{"formula": "Te-doped GaAlAs₂ (P-4m2, 1.4×10²¹ cm⁻³, 6.25% of As sites substituted)", "case": "ordered-alloy model without spin-orbit coupling, periodic arrangement of neutral dopant atoms, undoped bulk r2SCAN cell dimensions", "xc": "LAK on r2SCAN geometries", "remark": "not checked against measurements", "CBM-referenced Gamma-valley energy of the dopant-free host [eV]": 0.142, "Γ→M conduction valley energy at fraction 0.94 relative to the conduction band edge (undoped host) [eV]": 0.247, "doping-induced change in the separation from the CB minimum of the conduction valley at 0.94 along Γ→M [eV]": -0.029}